Computed values

| Crystal | Symmetry | Case | expt. | Functional | Remark | Result |
|---|---|---|---|---|---|---|
| sapphire (Al$_{2}$O$_{3}$) | - | Re dopant on an Al site (ReAl) | - | r²SCAN with HSE06 band edges | spin-orbit coupling matters here, and is left out; less sure for a partly filled d or f shell; an unsure finite-size correction; the carriers may be the host's own; a charge may not be stable; the host's gap may be too narrow | transition level above valence band (+4/+3) 0.72 eV; transition level below conduction band (+4/+3) 7.39 eV |
| Ir_W in free-standing monolayer 2H-WSe$_{2}$ | - | - | - | HSE06 | such values missed their lab check | transition level above valence band (+2/+1) -0.32 eV; transition level below conduction band (+2/+1) 2.40 eV; transition level relative to the vacuum level (+2/+1) -5.80 eV; transition level above valence band (+1/0) 0.77 eV; transition level below conduction band (+1/0) 1.30 eV; transition level relative to the vacuum level (+1/0) -4.70 eV |
| InN | - | vanadium dopant on an In site | - | HSE06 + a hydrogenic model with r²SCAN's band mass | an unsure finite-size correction; less sure for a partly filled d or f shell; this method missed its lab check | transition level above valence band (+2/+1) 0.66 eV; transition level below conduction band (+2/+1) 0.02 eV; transition level above valence band (+1/0) 0.68 eV; transition level below conduction band (+1/0) 0.00 eV |
| interstitial Ru atom in OSG (SiCOH) with two methyl groups per three Si atoms | - | mean over cells' lowest sites | - | HSE06 on r²SCAN geometries | not checked against measurements; the glass is a bond-switching model | transition level above valence band (+2/+1) 1.63 eV; transition level above valence band (+1/0) 3.41 eV; transition level above valence band (0/-1) 5.53 eV |
| substitutional Ti on the W site next to S vacancy in freestanding 2H-WS$_{2}$ monolayer | - | - | - | rev-vdW-DF2 | depends on the cell's size; such values missed their lab check | transition level above valence band (+1/0) -0.23 eV; transition level below conduction band (+1/0) 2.10 eV; transition level relative to the vacuum level (+1/0) -6.16 eV |
| AlN | - | C dopant on a N site (CN), net spin 1 μB at charge 0 and 0 μB at charge -1 | - | HISS | this level is far from its measurements; this method missed its lab check | transition level above valence band (0/-1) 2.16 eV; transition level below conduction band (0/-1) 4.45 eV |
| Fe_S in free-standing monolayer 2H-MoS$_{2}$ | - | - | - | HSE06 | such values missed their lab check | transition level above valence band (+1/0) 0.84 eV; transition level below conduction band (+1/0) 1.39 eV; transition level relative to the vacuum level (+1/0) -5.54 eV; transition level above valence band (0/-1) 1.81 eV; transition level below conduction band (0/-1) 0.42 eV; transition level relative to the vacuum level (0/-1) -4.57 eV |
| 4H-CSi | - | N interstitial (N$_{\mathrm{i}}$), in its lowest form at each charge | - | DD-r²SCAN | not checked against measurements | transition level above valence band (0/-1) 2.26 eV; pressure coefficient of the transition level's height above the valence band (0/-1) -4 meV/GPa; pressure coefficient of the transition level's depth below the conduction band (0/-1) 7 meV/GPa |
| monoclinic HfO2 | P21/c | Tc on Hf's site, net spin 1 μB at charge -4 and 0 μB at charge -5 | - | HSE06 | one charge is never the lowest (negative U) | transition level above valence band (-4/-5) 5.09 eV; transition level below conduction band (-4/-5) 0.63 eV |
| cubic Sc2O3 | Ia-3 | Sb on Sc's site, on the 8a site with 6 O neighbours at a mean 2.12 Å | - | HSE06 | the host's gap may be too narrow | transition level above valence band (+2/0) 3.49 eV; transition level below conduction band (+2/0) 2.23 eV |
| anatase O$_{2}$Ti | - | Nb dopant on a Ti site (NbTi) | O2Ti (phase not stated): defect level below the conduction band 0.2 eV (for Nb, donor, impurity ionisation energy) | DD-RSH-CAM + a hydrogenic model with r²SCAN's band mass | less sure for a partly filled d or f shell; this method missed its lab check | transition level above valence band (+1/0) 4.66 eV; transition level below conduction band (+1/0) 0.00 eV |
| ordered Hf$_{0.5}$Zr$_{0.5}$O$_{2}$ | Pc, monoclinic | N-Al pair (NO–AlHf), an ordered alloy, in its lowest form at each charge | - | HSE06 | the pair may not be bound; its two charges lie on unlike sites or axes; not checked against measurements | transition level above valence band (+1/-2) 2.45 eV; pressure coefficient of the transition level's height above the valence band (+1/-2) -3 meV/GPa; pressure coefficient of the transition level's depth below the conduction band (+1/-2) 14 meV/GPa |
| gamma-InSe | R3m, rhombohedral | F dopant on a Se site (FSe), on the 3a site with 3 In neighbours at a mean 2.65 Å | - | r²SCAN+rVV10 with HSE06 band edges | this method missed its lab check | transition level above valence band (+1/-1) 0.84 eV; transition level below conduction band (+1/-1) 0.31 eV |
| ordered Sc$_{0.125}$Al$_{0.875}$N | Cm, monoclinic | P dopant on an Al site (PAl), an ordered alloy, on the 2a site with 4 N neighbours at a mean 1.91 Å | - | G0W0 from r²SCAN + r²SCAN relaxation energies | a charge may not be stable; an unsure finite-size correction; the host's gap may be too narrow; not converged with the cell's size; not checked against measurements | transition level above valence band (-2/-4) 5.63 eV |
| B-O$_{5}$Ta$_{2}$ | C2/c, monoclinic | Bi dopant on a Ta site (BiTa) | - | r²SCAN with HSE06 band edges + a polaron self-interaction correction | spin-orbit coupling matters here, and is left out; the host's gap is unsure; the carriers probably lie mostly on the host's atoms | transition level above valence band (+1/0) 0.67 eV; transition level below conduction band (+1/0) 4.07 eV |
| ordered Ga$_{0.125}$Al$_{0.875}$N | Cm, monoclinic | La dopant on an Al site (LaAl), an ordered alloy, on the 2a site with 4 N neighbours at a mean 1.90 Å | - | HSE06 | less sure for a partly filled d or f shell; the host's gap may be too narrow | transition level above valence band (+1/0) 0.59 eV; transition level below conduction band (+1/0) 4.64 eV |